Calculations on a (10-10)-oriented Mg2ZnO3 surface (space group P-3m1, trigonal) (7.8 Å film) with HSE06 yield an electron affinity (EA) of 3.8 eV.